{"compound": "B at the bcc Mo Σ3(110) twist grain boundary", "system": "areal solute density 1/0.84 nm⁻²", "method": "DFT (r2SCAN)", "remark": "not checked against measurements", "surface segregation energy from an interstitial site in bulk Mo, solute at its most stable site on either fracture surface (negative if bound) [eV]": -1.71}